Calculated properties

| compound | case | theory | remark | result |
|---|---|---|---|---|
| layer-ordered wurtzite AlN with Sc on 41.7% of cation sites, filling one basal plane after the next adjacent one | σ = 0, Al28Sc20N48 supercell | HSE | - | cell parameter a 3.272 Å; c lattice parameter 5.155 Å |
| zinc and zirconium co-doped zinc blende GaN, 16.7 at.% Zn and 16.7 at.% Zr on the cation sublattice | zero pressure, one Ga32Zn8Zr8N48 SQS | r²SCAN | not checked against measurements | cell parameter a 4.597 Å |
| layered hexagonal (held flat) GaN with Y on 50% of the cation sites | stress-free, one quasi-random Ga24Y24N48 cell | r²SCAN | not checked against measurements | cell parameter a 3.670 Å; c lattice parameter 4.871 Å |
| zb-ZnO:Be with Be on 16.7% of cation sites | zero pressure, one Zn40Be8O48 SQS | r²SCAN | not checked against measurements | cell parameter a 4.420 Å |